First-principles data

compound, space group, system, functional, ΔH_f [eV per atom], measured
Hg₂P₂Se₆, C2/c, -, r²SCAN+U+rVV10, -0.16, -
Ca₃Nb₄O₁₄, R-3m, -, r²SCAN, -2.85, -
Mg3Cr2F12, P-421m, -, r²SCAN, -3.46, -
Ti₂Bi, I4/mmm, spin polarization neglected, r²SCAN+rVV10, -0.22, -
Bi2Fe4O9, Pbam, -, r²SCAN+U, -1.59, -
Sm₃Y₂Pt₂Bi, I-42m, -, r²SCAN, -1.01, -
Y2HgTe4, Fd-3m, -, r²SCAN+rVV10, -1.22, -
TlHf₂GeTe₂, P6₃/mmc, -, r²SCAN+rVV10, -0.75, -
monocelsian (barium aluminum silicate), -, -, GGA-PBEsol, -3.06, "BaAl2Si2O8 (phase not stated): formation enthalpy = -4222.1 kJ/mol, or -3.3661 eV/atom (298 K)"
HfSiO4, I41/amd, -, r²SCAN, -3.45, "formation enthalpy = -2050.6 kJ/mol (hafnon (zircon structure), 298 K, drop solution calorimetry)"
YSeS, P2₁/c, -, r²SCAN, -1.90, -
CsZnPH₄Br₄, P2₁/c, -, r²SCAN, -0.81, -
SrBe4O5, P21/c, -, r²SCAN, -2.92, -
yttrium hafnate, Ama2, -, HSE, -3.67, -
WMoSeS₃, Pnma, -, r²SCAN, -0.88, -
Ta₆PdTe, Cmcm, -, r²SCAN, -0.14, -
silver(III) fluoride, C2/c, -, r²SCAN, -1.16, -
Ca₇PbO₈, Fm-3m, -, r²SCAN, -2.93, -
LuYAl₂O₆, Ibca, -, r²SCAN, -3.60, -
LiSr₂(SO₄)₂(OH), P1, -, GGA-PBEsol, -2.15, -
La₃ZnO₆, Cmc2₁, -, r²SCAN, -3.02, -
W₇Tc₂Si, P4/mmm, -, r²SCAN, -0.11, -
BaO₃, Aea2, -, r²SCAN, -1.47, -
Cu₂Ta₃S₆, P6₃/mmc, -, r²SCAN, -1.04, -